DFT results

We ran MACE-MPA-0+D3(BJ) (machine-learned potential) on high quartz (silica) and found that its structural energy difference relative to the P41212 form is 3.04 meV per atom.